Task: estimate the PET-MAD-S 1.6 (machine-learned potential) result for CsLiTeO4 (space group I-4).
Answer: arithmetic mean of the Voigt and Reuss shear moduli 11.80 GPa, polycrystalline Young's modulus (Hill) 31.04 GPa, second-order elastic constant C11 54.14 GPa, second-order elastic constant C12 20.24 GPa, second-order elastic constant C13 16.85 GPa and second-order elastic constant C33 39.12 GPa

Task: estimate the PET-OMat-S (machine-learned potential) result for Al2Ga2N3Sb (space group P3m1).
Answer: arithmetic mean of the Voigt and Reuss shear moduli 41.40 GPa, polycrystalline Young's modulus (Hill) 108.8 GPa, second-order elastic constant C11 216.5 GPa, second-order elastic constant C12 87.28 GPa, second-order elastic constant C13 29.44 GPa and second-order elastic constant C33 173.6 GPa

Q: What does DFT-PBEsol give for BaPbZr2O6 (space group Pmm2)?
A: The arithmetic mean of the Voigt and Reuss shear moduli is 71.62 GPa, the polycrystalline Young's modulus (Hill) is 184.4 GPa, the VRH Poisson's ratio is 0.287, the longitudinal wave velocity of the polycrystalline aggregate is 5.814 km/s and the aggregate shear-wave velocity VS is 3.175 km/s.

Task: estimate the PET-MAD-S 1.6 (machine-learned potential) result for Hf2MoN4Nb (space group P-6m2).
Answer: arithmetic mean of the Voigt and Reuss shear moduli 165.9 GPa, polycrystalline Young's modulus (Hill) 405.7 GPa, second-order elastic constant C11 472.5 GPa, second-order elastic constant C12 162.6 GPa, second-order elastic constant C13 97.32 GPa and second-order elastic constant C33 532.7 GPa